Computed values

Fe4Pt3Pd2(001) surface (space group C2/m, No. 12), 7.7 Å thin film | vdW-DF-C09 (remark: doubtful: it includes the strain energy of another functional's geometry) | surface energy 2.73 J/m²
Ga2MnWO8 (space group Cmmm, No. 65) | HSEsol | net magnetic moment 0.25 μB per atom